Computed values

At the DFT-PBE level, monoclinic GeP (#12) shows a formation enthalpy of -0.02 eV per atom. When it is measured, the formation enthalpy is -21 kJ/mol (298.15 K).
According to HSEsol, alpha-FeLiPO4 has a formation enthalpy of -2.32 eV per atom. In the lab, it shows a formation enthalpy of -1616 kJ/mol, or -2.393 eV/atom (triphylite, 298 K).
At the r2SCAN+rVV10 level, stibnite Sb2S3 (#62) shows a formation enthalpy of -0.32 eV per atom. In the lab, it shows a formation enthalpy of -35.7 kcal/mol, or -0.31 eV/atom (291 K).
According to r2SCANh, Sc5Ge3 (#193) has a formation enthalpy of -0.93 eV per atom.
According to rev-vdW-DF2, Mn2CaO4 marokite has a formation enthalpy of -2.29 eV per atom.
According to DFT-PBEsol, monoclinic LiBO2 has a formation enthalpy of -2.42 eV per atom. Measurements on it find a formation enthalpy of -1019.2 kJ/mol (298.15 K).
According to DFT (LDA), PbFCl-type BiOBr has a formation enthalpy of -1.30 eV per atom. In experiments on it, the formation enthalpy is -297 kJ/mol.
At the revTPSS level, Na2O2 (#189) shows a formation enthalpy of -1.07 eV per atom. In experiments on it, the formation enthalpy is -510.9 kJ/mol, or -1.324 eV/atom (298 K).
At the B3LYP level, Pb4V2O4(Se2O5)(SeO3)4 (Fdd2) shows a formation enthalpy of -1.32 eV per atom.
According to r2SCANh, CdK3B5O10 (#14) has a formation enthalpy of -2.42 eV per atom.
At the DFT-PBE level, In3Tm (#221) shows a formation enthalpy of -0.36 eV per atom.
According to DFT-PBE, CuNb3O8 (P21/c) has a formation enthalpy of -2.33 eV per atom.
At the DFT-r2SCAN level, CdSb-type ZnAs shows a formation enthalpy of -0.20 eV per atom.
According to r2SCAN0, Tl2Hg3Te4 (C2/c) has a formation enthalpy of -0.34 eV per atom.
According to vdW-DF2, MnP-type NiSi has a formation enthalpy of -0.23 eV per atom. Experiment gives it a formation enthalpy of -20.6 kcal/mol (298 K).
According to DFT-PBE, Hg3Se2Br2 (#12) has a formation enthalpy of -0.37 eV per atom.